{"compound": "Ta3Rh7", "space_group": "#12", "method": "r2SCAN meta-GGA", "mean imaginary dielectric constant ε₂ due to interband transitions at wavelengths of 800 to 2500 nm": 41}
{"compound": "YAuSi3", "space_group": "#10", "method": "r2SCAN meta-GGA", "mean imaginary dielectric constant ε₂ due to interband transitions at wavelengths of 800 to 2500 nm": 29}
{"compound": "La2RhPtP2", "space_group": "#187", "method": "r2SCAN meta-GGA", "mean imaginary dielectric constant ε₂ due to interband transitions at wavelengths of 800 to 2500 nm": 27}
{"compound": "Ti2AlN MAX phase", "method": "r2SCAN meta-GGA", "mean imaginary dielectric constant ε₂ due to interband transitions at wavelengths of 800 to 2500 nm": 25}
{"compound": "YMgRhIn3", "space_group": "#51", "method": "r2SCAN meta-GGA", "mean imaginary dielectric constant ε₂ due to interband transitions at wavelengths of 800 to 2500 nm": 25}
{"compound": "YCuGa2", "space_group": "#63", "method": "r2SCAN meta-GGA", "mean imaginary dielectric constant ε₂ due to interband transitions at wavelengths of 800 to 2500 nm": 27}
{"compound": "Zr8In2C3N3", "space_group": "#164", "method": "r2SCAN meta-GGA", "mean imaginary dielectric constant ε₂ due to interband transitions at wavelengths of 800 to 2500 nm": 35}
{"compound": "Ti3AlO", "space_group": "#63", "method": "r2SCAN meta-GGA", "mean imaginary dielectric constant ε₂ due to interband transitions at wavelengths of 800 to 2500 nm": 34}
{"compound": "AuScTe2", "space_group": "#38", "method": "r²SCAN+rVV10", "mean imaginary dielectric constant ε₂ due to interband transitions at wavelengths of 800 to 2500 nm": 5.8}
{"compound": "Sc4TiAs5", "space_group": "I4/m", "method": "r2SCAN meta-GGA", "mean imaginary dielectric constant ε₂ due to interband transitions at wavelengths of 800 to 2500 nm": 13}
{"compound": "Ca2Au9Zn3", "space_group": "#21", "method": "r2SCAN meta-GGA", "mean imaginary dielectric constant ε₂ due to interband transitions at wavelengths of 800 to 2500 nm": 37}
{"compound": "TiMn4Al3", "space_group": "P4/mmm", "method": "r2SCAN meta-GGA", "mean imaginary dielectric constant ε₂ due to interband transitions at wavelengths of 800 to 2500 nm": 26}
{"compound": "ScPt2Si", "space_group": "#63", "method": "r2SCAN meta-GGA", "mean imaginary dielectric constant ε₂ due to interband transitions at wavelengths of 800 to 2500 nm": 12}
{"compound": "Ta4Mo3Mn", "space_group": "#123", "method": "r2SCAN meta-GGA", "mean imaginary dielectric constant ε₂ due to interband transitions at wavelengths of 800 to 2500 nm": 36}
{"compound": "CoNiPd2", "space_group": "#123", "method": "r2SCAN meta-GGA", "mean imaginary dielectric constant ε₂ due to interband transitions at wavelengths of 800 to 2500 nm": 39}
{"compound": "TiFe2Co5", "space_group": "#139", "method": "r2SCAN meta-GGA", "mean imaginary dielectric constant ε₂ due to interband transitions at wavelengths of 800 to 2500 nm": 30}
{"compound": "Sc8RuIr2", "space_group": "#12", "method": "r2SCAN meta-GGA", "mean imaginary dielectric constant ε₂ due to interband transitions at wavelengths of 800 to 2500 nm": 24}
{"compound": "EuRuGe", "space_group": "#129", "method": "r2SCAN meta-GGA", "mean imaginary dielectric constant ε₂ due to interband transitions at wavelengths of 800 to 2500 nm": 22}
{"compound": "Pd2Cu2Au5", "space_group": "#2", "method": "r2SCAN meta-GGA", "mean imaginary dielectric constant ε₂ due to interband transitions at wavelengths of 800 to 2500 nm": 21}
{"compound": "Zr6In5Sn", "space_group": "#71", "method": "r2SCAN meta-GGA", "mean imaginary dielectric constant ε₂ due to interband transitions at wavelengths of 800 to 2500 nm": 19}
{"compound": "CaAu5Al", "space_group": "#119", "method": "r2SCAN meta-GGA", "mean imaginary dielectric constant ε₂ due to interband transitions at wavelengths of 800 to 2500 nm": 39}
{"compound": "Y2Pd3Au3", "space_group": "#155", "method": "r2SCAN meta-GGA", "mean imaginary dielectric constant ε₂ due to interband transitions at wavelengths of 800 to 2500 nm": 20}
{"compound": "Sr2MgAu4Ge3", "space_group": "#115", "method": "r2SCAN meta-GGA", "mean imaginary dielectric constant ε₂ due to interband transitions at wavelengths of 800 to 2500 nm": 26}
{"compound": "YNiP", "space_group": "#194", "method": "r2SCAN meta-GGA", "mean imaginary dielectric constant ε₂ due to interband transitions at wavelengths of 800 to 2500 nm": 18}
{"compound": "MoNi2B4", "space_group": "#71", "method": "r2SCAN meta-GGA", "mean imaginary dielectric constant ε₂ due to interband transitions at wavelengths of 800 to 2500 nm": 36}
{"compound": "CaZn2GaAl", "space_group": "#44", "method": "r2SCAN meta-GGA", "mean imaginary dielectric constant ε₂ due to interband transitions at wavelengths of 800 to 2500 nm": 16}
{"compound": "SrMg2ZnSn", "space_group": "#107", "method": "r2SCAN meta-GGA", "mean imaginary dielectric constant ε₂ due to interband transitions at wavelengths of 800 to 2500 nm": 14}
{"compound": "HfZrZn3", "space_group": "#63", "method": "r2SCAN meta-GGA", "mean imaginary dielectric constant ε₂ due to interband transitions at wavelengths of 800 to 2500 nm": 29}
{"compound": "Ca2IrAl3", "space_group": "#194", "method": "r2SCAN meta-GGA", "mean imaginary dielectric constant ε₂ due to interband transitions at wavelengths of 800 to 2500 nm": 24}
{"compound": "Cu2Al3", "space_group": "P-3m1", "method": "r2SCAN meta-GGA", "mean imaginary dielectric constant ε₂ due to interband transitions at wavelengths of 800 to 2500 nm": 24}
{"compound": "Au5ZnSb", "space_group": "P4/mmm", "method": "r2SCAN meta-GGA", "mean imaginary dielectric constant ε₂ due to interband transitions at wavelengths of 800 to 2500 nm": 53}
{"compound": "ZrCuZn5", "space_group": "#123", "method": "r2SCAN meta-GGA", "mean imaginary dielectric constant ε₂ due to interband transitions at wavelengths of 800 to 2500 nm": 31}